First-principles data

Task: estimate the DFT-r2SCAN result for Sb incorporated on the Sn sublattice (next to 2 Bi, 6 Sc and 4 Sn) in Sc2Sn3Bi (I4_1/amd) (1/12 substitution).
Answer: a-axis lattice constant 4.300 Å, lattice parameter c 32.12 Å, doped-site bond distance d_avg, averaged over the 12 nearest neighbours 3.340 Å and relative change in mean atomic volume 0.213 %

Task: estimate the DFT-PBEsol result for the (100) surface of InRhO3 (Pnma) (5.4 Å film).
Answer: calculated minimum vertical band gap 0.248 eV